Simulation summary

* YPdAu2 (Pmmn), (001) surface, ending in 2 Au over Pd: DFT-r2SCAN surface energy γ 1.02 J m⁻²
* β-NaFeO2-type magnesium tin nitride, (Mg_Sn + Sn_Mg) defect complex, charge: 0: DFT-r2SCAN defect formation energy E_form of a closely spaced antisite pair 1.30 eV
* Sr3Mg4In4 (Immm), (100) slab, Sr3Mg4In4 termination above Sr3Mg4In4: DFT-r2SCAN mean of the two principal surface stresses (tension positive) 0.4 N/m
* Ca2VO4Cl (Pbcm), N on O's site, site 8e at 0.46 0.23 0.62: r²SCAN with HSE06 band edges PL FWHM (300 K, electron capture, initial charge 0) 0.72 eV
* BeAl2SiN4 (I-42m), B on Si's site, in the growth that favours it most: r²SCAN with HSE06 band edges formation energy for E_F in the middle of the band gap 2.63 eV
* zinc tantalate (Pbcn), (001) slab, 2 O termination above O, from the bulk band edges: DFT-r2SCAN ionization potential 7.89 eV
* Sr2Ca(PO4)2 (R-3m), (10-11) slab, a half layer of Ca termination above Sr, from the bulk band edges: DFT-r2SCAN E_vac − E_CBM -1.13 eV
* zinc oxide, migration of the Fe interstitial, wurtzite, doubly positive, unpaired electrons: 4: DFT-HSE06 (remark: this method missed its lab check) E_mig (within the (0 0 1) plane) 0.49 eV